Li2BiSbS4 (R-3m, no. 166); r²SCAN+rVV10; calculated energy gap 1.3 eV
VTe4 (P4/mcc, no. 124); HSE06; calculated energy gap 0.2 eV